Computed values

TaVCN [P63mc] | DFT (r2SCAN) | volume per atom: 10.1 Å³/atom